Zr(cyclo[CCHCHCHCH])CpCl2 adsorbed on Al-terminated D023-ZrAl3(110) | r2SCAN+rVV10//rev-vdW-DF2 (remark: the same calculation in rev-vdW-DF2 missed its lab check) | formation energy (against Zr(s), CH4(g), HCl(g) and H2(g)) 6.64 eV
oxygen at an interstitial site near the junction of orthorhombic-phase Hf0.5Zr0.5O2(100) and amorphous SiO2, 3.0 Å into the orthorhombic Hf0.5Zr0.5O2 from interface 2, bonded to 1 Hf + 2 Zr at charge +1, bonded to 1 Hf + 2 Zr at charge -2, Fermi level at the VBM of orthorhombic Hf0.5Zr0.5O2, against O2 molecules | r2SCAN meta-GGA (remark: one site in one model; the defect moves or rebonds away from this site; not checked against measurements) | formation energy (charge 0) 1.12 eV
Cl on O's site in amorphous Ga-Zn oxide (Ga:Zn = 1:2), mean over sites, Fermi level at the conduction band minimum, against ½Cl2 and ½O2 | HSE06 (relaxed in HSE06) (remark: a learned potential made the glass; not checked against measurements; some of its traps are shallow in r2SCAN, and may ionise in a larger cell) | formation energy (charge -1) 2.65 eV
interstitial O near the interface of amorphous HfO2 on amorphous InGaZnO4, 1.1 Å into the amorphous InGaZnO4 from interface 1, bonded to 1 Hf + 1 O + 1 Zn at charge +2, bonded to 2 In + 1 Zn at charge -2, Fermi level at the VBM of amorphous InGaZnO4, against O2 molecules | HISS (remark: one site in one model; the defect moves or rebonds away from this site; not checked against measurements) | formation energy (charge 0) 0.74 eV